{"formula": "ordered Si0.5Ge0.5 (11-20)", "sg": "R-3m", "case": "7.9-Å-thick slab passivated with hydrogen", "xc": "PBE", "ionization energy [eV]": 4.6}